DFT results

Formula, Symmetry, Case, Theory, Remark, Result
the gas-phase reaction Zr(NiPr2)4 → Zr(NiPr2)3 + NiPr2, -, -, ωB97M-V//PBE0-D3(BJ), not checked against measurements; the functionals disagree widely, bond dissociation enthalpy at 298 K 344.4 kJ/mol; Gibbs energy of reaction at 298 K and 1 bar 272 kJ/mol; Gibbs energy of reaction at 500 K and 1 bar 224 kJ/mol; Gibbs energy of reaction at 700 K and 1 bar 178 kJ/mol
single interstitial Mo atom in a-Ta₅₀N₃₂O₁₈, -, "inserted into the largest voids, then relaxed, average over sites", PBEsol on r²SCAN geometries, not checked against measurements; a learned potential made the glass; the glass settled further at some sites, solution energy (against bulk Mo) 0.81 eV
extra Al atom in amorphous phosphosilicate with eight Si per P, -, "q = +2, EF = Eg/2 above the VBM, average of the lowest-energy sites of all cells", r²SCAN+rVV10 on r²SCAN geometries, not checked against measurements; the glass is a bond-switching model; charge or spin leaves the guest in some cells, solution energy (against bulk Al) 0.73 eV; solution energy (against a free Al atom) -3.00 eV
GaAs, -, "gallium on the arsenic site, charge -1, spin 1/2, about C3v symmetry, nucleus: As with 4 Ga at 2.45 to 2.46 Å, 8.09 Å from the atom with the most spin, mean of 3 alike", HSE06, the isotropic part lacks core polarization; in a test radical the isotropic part was over 25% off the all-electron value, principal ⁷⁵As hyperfine value (smallest in size) 7.25 MHz; principal ⁷⁵As hyperfine value (middle in size) 7.74 MHz; principal ⁷⁵As hyperfine value (largest in size) 24.8 MHz
wurtzite-type Al₀.₆₇Sc₀.₃₃N with lanthanum substituted on 16.7% of the cation sites, -, "(0001)-oriented film at +1% biaxial strain, single Al₂₄Sc₁₆La₈N₄₈ special quasirandom structure", PBEsol, the same calculation in r2SCAN+rVV10 missed its lab check, optical permittivity perpendicular to c 6.41; optical permittivity along c 6.61
2H-MoTe₂, -, interstitial carbon, HSE06, a lower state may be missing; a charge may not be stable; this method missed its lab check on levels, emission width at 300 K (electron capture at charge +1) 0.33 eV
"SiH₂Cl₂ on clean Si₀.₅Ge₀.₅(100), p(2×2) reconstruction with asymmetric (buckled) dimers", -, molecularly adsorbed at 0.82 per nm², r²SCAN+rVV10, "one random arrangement of the alloy; at best metastable, as a reacted form is lower in r2SCAN+rVV10", shortest nonbonded distance from adsorbate Cl to surface Si 2.88 Å; largest change in Si-Cl bond length on adsorption 0.036 Å; largest change in Si-H bond length on adsorption -0.004 Å
"initially bare Pt(111), after adsorbing 11.2 Br per nm²", -, 0.80 nm² cell, r²SCAN+rVV10, "a rebuilt layer, which a real surface needn't reach; r2SCAN+rVV10's magnetism here may be an artefact; this method missed its lab check on level shifts", work function 6.58 eV; change in work function from the unmodified surface 0.79 eV
clean TiN(100), -, "tricarbonyl(trimethylenemethane)ruthenium adsorbed on a full inhibitor layer of butylphosphonic acid (bound by BuPO3H2 → PC4H10O3* + ½ H2; 5.6 per nm²), 1.78 nm² supercell", r²SCAN+rVV10, not checked against measurements; its electronic state is in doubt, molecular adsorption energy (negative if bound) -0.36 eV
the gas-phase dissociative electron attachment e⁻ + InPhCl2 → InPhCl⁻ + Cl, -, -, r²SCAN-D4//ωB97X-D3(BJ), not checked against measurements, thermochemical threshold energy at 0 K 1.59 eV
SiH₂ on amorphous Al₂O₃ with 7.2 OH/nm², -, molecularly adsorbed at 0.90 per nm², ωB97M-V//r²SCAN+rVV10, "not checked against measurements; one small patch, and a learned potential made the glass; the surface is metastable, as it has a lower form; at best metastable, as a reacted form is lower in r2SCAN+rVV10; a bond of the surface opens", adsorption energy (negative if bound) -2.06 eV
a Si dangling bond (backed by three Si) near the interface of SiO2 on Si(001) under 1.5% biaxial compression, -, 0.9 Å into the Si from interface 2, TASK, one site in one model; shallow levels aren't counted, stable charge with the Fermi level at the VBM of Si 0.00 e; stable charge with the Fermi level at the CBM of Si -1 e
gas-phase dissociative electron attachment e⁻ + AlH2(NHtBu) → AlH2 + NHtBu⁻, -, -, r²SCAN-D4//ωB97X-D3(BJ), not checked against measurements, thermochemical threshold energy at 0 K 3.47 eV
gaseous ZrCl3(NH2)⁺, -, "doublet, cation of: amidotrichlorozirconium", ωB97X-D3(BJ), -, Hirshfeld charge on the Zr atom 0.80 e; Hirshfeld charge on each Cl atom -0.06 e; Hirshfeld charge on the amido ligand 0.40 e; Hirshfeld spin population on the Zr atom 0.03; Hirshfeld spin population on each Cl atom 0.03; Hirshfeld spin population on the amido ligand 0.93
"interfacial F in the Ir(111)/SiO₂(0001) coincidence interface (crystalline SiO₂, α-quartz structure, O-terminated)", -, "one impurity atom per 0.83 nm², near-coincidence match of 13:4 surface cells, in-plane rotation 13.9°, misfit accommodated by straining SiO₂ -0.4% and -0.4%", PBEsol, "not checked against measurements; an idealized interface, with no sites tried inside the SiO2; the partner has distorted; a lower, rearranged form isn't counted", segregation energy from a substitutional site in bulk Ir (negative if bound) (most stable site) -4.10 eV
the gas-phase reaction SiCl3(SH) → SiCl3 + SH, -, -, CCSD(T)//PBE0-D3(BJ), not checked against measurements, bond dissociation enthalpy at 298 K 370.8 kJ/mol
SiClN(CH3)2 adsorbed on Si-terminated hexagonal MoSi2(10-11), -, -, optB88-vdW//rev-vdW-DF2, the same calculation in rev-vdW-DF2 missed its lab check, "formation energy (against CH4(g), NH3(g), SiH4(g), HCl(g) and H2(g)) -0.85 eV"
gas-phase electron-impact dissociative ionization AlH(OH)₂ + e⁻ → H⁺ + Al(OH)₂ + 2e⁻, -, -, ωB97M-V//ωB97X-D3(BJ), not checked against measurements, thermochemical threshold energy at 0 K 17.18 eV
F/RuAl(110) with 23.9 F atoms nm⁻² adsorbed on the originally clean surface, -, 1.00 nm² surface cell, r²SCAN+rVV10, "a rebuilt layer, which a real surface needn't reach; r2SCAN+rVV10's magnetism here may be an artefact", mean Bader charge before the modification (surface Ru bonded to 1 F of the added atoms) -1.83 e; mean Bader charge after the modification (surface Ru bonded to 1 F of the added atoms) -0.07 e; mean length of the intact back bonds to Al before the modification (surface Ru bonded to 1 F of the added atoms) 2.576 Å; mean length of the intact back bonds to Al after the modification (surface Ru bonded to 1 F of the added atoms) 2.678 Å
two-atom system of uncharged F and Sb in free space, -, "lowest potential curve found, separated-atom asymptote set to zero", scalar-relativistic Hartree-Fock, not checked against measurements, interaction energy (1.8 Å apart) -2.088 eV
clean Si(100)-p(2×2) with buckled dimers, -, "I atom (bonded to Si, and to Si of the surface) of intact adsorbed SiI4, surface concentration Γ = 0.85 nm⁻²", HSE06 ΔSCF on r²SCAN+rVV10 geometries, "not checked against measurements; at best metastable, as a reacted form is lower", core-level I 3d5/2 binding-energy shift (relative to I bonded to Si in gaseous SiI4) -0.82 eV
bare TiN(100) versus amorphous Al₂O₃ with 7.2 OH per nm², -, "initial uptake of bis(tert-butylimido)bis(dimethylamido)molybdenum after the inhibitor butanal (100 Pa; a layer with a one-molecule gap in each cell wherever it stays), 10 Pa precursor partial pressure", transition-state theory on r²SCAN+rVV10 (no better than guessing on published processes), "this method missed its lab check on sticking probabilities; first steps on ideal surfaces, not a film's selectivity; one patch of a glass that a learned potential made; the slab has a lower form; this approach missed its lab check on selectivity; uptake on Al2O3 is rough; uptake on TiN(100) is rough", log10 of the uptake rate on TiN(100) over that on Al2O3 (150 °C) -27.3
reaction Co(acac)2* → Co(acac)* + acac* on Al/Co-terminated CoAl(110) precovered with 5.0 CH3 per nm², -, "1.6 nm² cell, acac: acetylacetonate", r²SCAN+rVV10//rev-vdW-DF2, "the same calculation in rev-vdW-DF2 missed its lab check on clean surfaces' barriers; the energy of spin polarization is rev-vdW-DF2's; the layer rearranges into a higher form than its reference, and a lower one may exist; getting through the layer probably has a higher barrier; only an estimate, as no saddle converged; the slab's lower magnetic state isn't used; may be off by tenths of an eV, from the treatment of spin; may be bound too weakly, as this method favours another spin", activation barrier from the adsorbed reactant 0.80 eV
(101̄0)-oriented 180° domain wall in BN with the wurtzite structure, -, "zigzag IDB*, -2% biaxial strain in the c-plane", r2SCAN, not checked against measurements; the path didn't fully converge, barrier for the whole wall to move one step 1668.5 mJ/m²
4H-SiC, P63mc, "O on C's site, on the 2b site with 4 Si neighbours at a mean 1.88 Å", r2SCAN, -, "unpaired electrons (charge +2) 0.0; unpaired electrons (charge +1) 1; unpaired electrons (charge 0) 0.0; local moment on the O atom (charge +1, in its PAW sphere) 0.05 μB"
MoOBr₃ on Mo(110), -, -, optB88-vdW//rev-vdW-DF2, the same calculation in rev-vdW-DF2 missed its lab check, "adsorption energy (negative if bound) -5.81 eV; formation energy (against Mo(s), HBr(g), H2O(g) and H2(g)) -6.84 eV"
cubic Sc₂O₃, #206, interstitial sodium, HSE06, a lower state may be missing; the carriers may be the host's own; the host's gap may be too narrow; this method missed its lab check, transition level above valence band (+1/0) 5.11 eV; transition level below conduction band (+1/0) 0.60 eV
bare Ru(0001), -, "tricarbonyl(trimethylenemethane)ruthenium adsorbed on a full inhibitor layer of iodoethane (bound by EtI → C2H4* + I* + ½ H2; 2.5 per nm²), 1.57 nm² cell", transition-state theory on r²SCAN+rVV10, not checked against measurements; with estimated vibrations, Arrhenius activation energy of molecular desorption (250 °C) 0.57 eV; log10 of the prefactor of molecular desorption in s⁻¹ (250 °C) 17.6; log10 of the rate constant of molecular desorption in s⁻¹ (150 °C) 10.7; log10 of the rate constant of molecular desorption in s⁻¹ (250 °C) 12.1; log10 of the rate constant of molecular desorption in s⁻¹ (350 °C) 12.9
"GaN(0001), with OH on three in four of the top Ga atoms and H2O on the rest", -, "band of the O-H stretch of hydrogen-bonded OH2 bonded to Ga (the 3rd highest in wavenumber of 5 such; one mode per cell), 1.0 nm² cell", rev-vdW-DF2, not checked against measurements; the slab has an unscreened polarization field, "infrared intensity (per cell, field normal to the surface) 2.1 km/mol"
single Zn interstitial in bond-switching amorphous SiO₂ of ordinary density, -, electron chemical potential at midgap, r2SCAN, not checked against measurements; the glass is a bond-switching model; no lower charge was tried, most stable charge state 0.00 e
bare (1̄11) surface of monoclinic HfO₂, -, "surface Hf atom (bonded to 6 O, and to F of the adsorbate; 0.8 Å below the adsorbate-free surface's top heavy atom) beside intact adsorbed MoF6, surface concentration Γ = 0.76 nm⁻²", PBEsol ΔSCF on r²SCAN+rVV10 geometries, "its lab check passed, but had no case like this; at best metastable, as a reacted form is lower; less sure for a transition metal in a compound", core-level Hf 4f7/2 binding-energy shift (relative to the substrate's own line) -0.04 eV
β-Si₃N₄, -, "carbon-hydrogen pair (C_{Si}–Hᵢ), net magnetization 1 μB (q = 0), 0 μB (q = -1), metastable geometry for q = 0", r²SCAN + one-dimensional multiphonon theory with HSE06 coupling, "it has rearranged away from the named sites; one charge is never the lowest (negative U); from an extrapolated curve; other routes probably dominate; near or past the s-wave limit, so it only shows fast capture; such values missed their lab check badly, and real capture can be far faster", direct multiphonon capture cross-section at 300 K (hole capture at charge -1) 5e-14 cm²